First-principles data

1. amorphous SiO2 film surface with an areal OH density of 4.1/nm², reaction O-H* + Ru(tmm)(CO)3 → O-Ru(CO)3(tmm·H)* (Ru(tmm)(CO)3 = tricarbonyl(trimethylenemethane)ruthenium) at a full inhibitor layer of trimethoxy(propyl)silane (bound by Si(nPr)(OMe)3 + H* → SiC5H13O2* + CH4O; 2.8 per nm²), supercell area of 1.45 nm²: ωB97M-V//r²SCAN+rVV10 (remark: not checked against measurements; from a constrained structure, not a true saddle; one patch of a glass that a learned potential made; the slab has a lower form; the true top may be higher) energy of the transition state with respect to the separated reactants 1.61 eV, ΔE‡ (from the adsorbed state) 2.12 eV, change in transition-state energy due to the inhibitor (inhibited − uninhibited, most favorable site on each) 1.48 eV
2. amorphous Al2O3 with 7.2 OH per nm², reaction O-H* + Si3H8 → O-SiH2(SiH3)* + SiH4, 1.11 nm² cell: HSE06-D3(BJ)//r²SCAN+rVV10 (remark: r2SCAN+rVV10 missed its lab check on barriers; a higher saddle may lie on the way; one patch of a glass that a learned potential made; other bonds change too; the slab has a lower form) energy of the transition state with respect to the separated reactants 0.00 eV
3. bare Ru(0001) surface, reaction MoCl5 → MoCl4* + Cl* at a full inhibitor layer of pyridine (bound by pyridine → pyridine*; 2.5 per nm²), supercell area of 1.57 nm²: r²SCAN+rVV10 (remark: not checked against measurements; includes a rearrangement of the surface; the inhibitors move aside, over an unknown barrier) energy of the transition state with respect to the separated reactants -4.27 eV, change in transition-state energy due to the inhibitor (inhibited − uninhibited, most favorable site on each) 1.55 eV, reaction energy to the adsorbed products, relative to the separated reactants -4.57 eV
4. bare W(110) surface, reaction Mo(CO)6 → Mo(CO)5* + CO* at a full inhibitor layer of N,N-dimethylaniline (bound by PhNMe2 → C8H10N* + ½ H2; 2.0 per nm²), supercell area of 1.48 nm²: r²SCAN+rVV10 (remark: not checked against measurements) energy of the transition state with respect to the separated reactants -0.09 eV, ΔE‡ (from the adsorbed state) 0.46 eV, change in transition-state energy due to the inhibitor (inhibited − uninhibited, most favorable site on each) 5.51 eV, reaction energy to the adsorbed products, relative to the separated reactants -2.16 eV
5. bare Cu(111) surface, reaction HfCp(NMe2)3 → C11H22HfN3* + H* (by C-H scission; HfCp(NMe2)3 = (cyclopentadienyl)tris(dimethylamido)hafnium) at a full inhibitor layer of butanethiol (bound by BuSH → C4H9S* + ½ H2; 6.1 per nm²), supercell area of 1.48 nm²: optB88-vdW//r²SCAN+rVV10 (remark: not checked against measurements; a surface atom is drawn up, over an unknown barrier; from a constrained structure, not a true saddle) energy of the transition state with respect to the separated reactants 3.43 eV, ΔE‡ (from the adsorbed state) 4.15 eV, change in transition-state energy due to the inhibitor (inhibited − uninhibited, most favorable site on each) 3.96 eV
6. hydroxylated (-111) surface of monoclinic ZrO2, with 4.5 bridging OH groups per nm², reaction O-H* + Ru(tmm)(CO)3 → O-Ru(CO)3(tmm·H)* (Ru(tmm)(CO)3 = tricarbonyl(trimethylenemethane)ruthenium) at a full inhibitor layer of butanal (bound by butanal + H* → C4H9O*; 3.0 per nm²), less one molecule per cell,, supercell area of 1.33 nm²: optB88-vdW//r²SCAN+rVV10 (remark: not checked against measurements; from a constrained structure, not a true saddle; the true top may be higher) energy of the transition state with respect to the separated reactants -0.04 eV, ΔE‡ (from the adsorbed state) 1.07 eV, change in transition-state energy due to the inhibitor (inhibited − uninhibited, most favorable site on each) -0.17 eV
7. ScF3(100) (5-fold-coordinated site), ligand transfer F* + BCl3 → Cl* + BFCl2, which hands Cl to a top Sc atom (originally bonded to 5 F), cell area 1.62 nm²: rev-vdW-DF2//r²SCAN+rVV10 (remark: r2SCAN+rVV10 missed its lab check on barriers; a higher saddle may lie on the way; a lower path may exist; the saddle covers only a later part of the step) E_TS − E_separated reactants -0.69 eV
8. bare TiN(100), reaction RuCp2 → C10H9Ru* + H* (by C-H scission, with the H going to the surface's N; RuCp2 = bis(cyclopentadienyl)ruthenium) at a full inhibitor layer of butanal (bound by butanal → C4H7O* + ½ H2; 5.6 per nm²), less one molecule per cell,, 1.78 nm² cell: optB88-vdW//r²SCAN+rVV10 (remark: not checked against measurements; a spectator ligand has slipped on or left its metal; an unconfirmed saddle) energy of the transition state with respect to the separated reactants 2.60 eV, ΔE‡ (from the adsorbed state) 3.36 eV, change in transition-state energy due to the inhibitor (inhibited − uninhibited, most favorable site on each) 2.29 eV
9. bare Mo(110) surface, reaction Mo(NMe2)4 → Mo(NMe2)3* + NMe2* (Mo(NMe2)4 = tetrakis(dimethylamido)molybdenum) at a full inhibitor layer of acetylacetone (enol) (bound by Hacac → C5H7O2* + ½ H2; 3.3 per nm²), less one molecule per cell,, supercell area of 1.54 nm²: rev-vdW-DF2//r²SCAN+rVV10 (remark: not checked against measurements; a structure isn't fully relaxed; from a constrained structure, not a true saddle) energy of the transition state with respect to the separated reactants 1.04 eV, ΔE‡ (from the adsorbed state) 1.87 eV, change in transition-state energy due to the inhibitor (inhibited − uninhibited, most favorable site on each) 4.89 eV
10. amorphous Si3N4 with surface densities of 4.3 NH2 and 4.3 NH per nm², reaction [C5H7O2]* + TiCl4 → Cl* + [C5H7O2]TiCl3 at a full inhibitor layer of acetylacetone (enol) (bound by Hacac + NH2* → C5H7O2* + NH3; 3.4 per nm²), supercell area of 1.16 nm²: ωB97M-V//r²SCAN+rVV10 (remark: not checked against measurements; a higher saddle may lie on the way; its edge-sharing tetrahedra may be unusually reactive; one patch of a glass that a learned potential made; the slab has a lower form) energy of the transition state with respect to the separated reactants 2.29 eV, ΔE‡ (from the adsorbed state) 3.30 eV
11. Cu2O(100) with 5.6 bridging OH per nm² (a model of copper's native oxide), reaction [C2H3O2]* + MoCl5 → Cl* + [C2H3O2]MoCl4* at a full inhibitor layer of acetic acid (bound by AcOH + OH* → C2H3O2* + H2O; 5.6 per nm²), less one molecule per cell,, 1.43 nm² cell: HSE06-D3(BJ)//r²SCAN+rVV10 (remark: not checked against measurements; from a constrained structure, not a true saddle; the constraint may raise the top) energy of the transition state with respect to the separated reactants -0.94 eV, ΔE‡ (from the adsorbed state) 0.58 eV
12. amorphous HfO2 film surface with an areal OH density of 6.7/nm², reaction [C6H13S]* + HfCl4 → Cl* + [C6H13S]HfCl3 at a full inhibitor layer of hexanethiol (bound by HexSH + OH* → C6H13S* + H2O; 4.2 per nm²), supercell area of 1.19 nm²: optB88-vdW//r²SCAN+rVV10 (remark: not checked against measurements; from a constrained structure, not a true saddle; one patch of a glass that a learned potential made; the top may be a constrained point on the way into the layer) energy of the transition state with respect to the separated reactants -0.03 eV
13. Si28B24N54C8H10 model of amorphous SiBCN with 8 at.% hydrogen, reaction B-C + H2 → B-H + H-C of one molecule with one B-C bond, mean value for 3 representative bonds: r²SCAN on r²SCAN+rVV10 geometries (remark: barely checked against measurements; the glass is a bond-switching model; this glass's gap and easiest reactions may be those of defects; probably about 0.2 eV too low, to judge by coupled cluster on molecules) E_TS (vs. free gas + empty glass) 2.14 eV, barrier height from the molecule's lowest-energy configuration adjacent to the bond 2.00 eV
14. amorphous SiN:H containing 20 at.% hydrogen (modeled as Si44N62H26), reaction Si-N + H2O → Si-OH + H-N of one molecule with one Si-N bond, single typical site: bond length 1.8 Å, Si under attack with 4 N neighbors, departing N with 3 Si neighbors and angles to the bond of 113° and 140°: rev-vdW-DF2 on r²SCAN+rVV10 geometries (remark: barely checked against measurements; the glass is a bond-switching model; probably about 0.2 eV too low, to judge by coupled cluster on molecules; the attacked bond doesn't fully break; includes a lasting rearrangement of the glass) E_TS (vs. free gas + empty glass) 1.97 eV
15. amorphous silicon nitride with excess silicon and 13 at.% incorporated H (SiN:H, simulated as Si52N56H16), reaction Si-Si + H2O → Si-OH + H-Si of one molecule with one Si-Si bond, representative site, bond length 2.34 Å, first shell of attacked Si: 3 N + 1 Si, first shell of leaving Si: 2 N + 2 Si at 98°, 118°, 121° to the bond: r²SCAN on r²SCAN+rVV10 geometries (remark: barely checked against measurements; the glass is a bond-switching model; probably about 0.2 eV too low, to judge by coupled cluster on molecules; leaves out any barrier to the bond's final parting) E_TS (vs. free gas + empty glass) 1.87 eV, barrier height from the molecule's lowest-energy configuration adjacent to the bond 0.97 eV
16. amorphous TiO2 film surface with an areal OH density of 4.1/nm², reaction O-H* + Ru(EtCp)2 → O-Ru(EtCp)* + EtCpH (Ru(EtCp)2 = bis(ethylcyclopentadienyl)ruthenium) at a full inhibitor layer of butanethiol (bound by BuSH + OH* → C4H9S* + H2O; 2.7 per nm²), supercell area of 1.46 nm²: r²SCAN+rVV10 (remark: not checked against measurements; an unconfirmed saddle; one patch of a glass that a learned potential made) energy of the transition state with respect to the separated reactants 1.57 eV, ΔE‡ (from the adsorbed state) 2.41 eV, change in transition-state energy due to the inhibitor (inhibited − uninhibited, most favorable site on each) 1.17 eV
17. amorphous WO3 with 4.1 OH per nm² (a model of tungsten's native oxide), reaction Ru(PhEt)(Et-chd) → C16H21Ru* + H* (by C-H scission; Ru(PhEt)(Et-chd) = (1-ethyl-1,4-cyclohexadiene)(ethylbenzene)ruthenium), 1.46 nm² cell: r²SCAN+rVV10 (remark: this method missed its lab check on barriers; a lower path may exist; one patch of a glass that a learned potential made; the path was followed in a higher electronic state) energy of the transition state with respect to the separated reactants 0.19 eV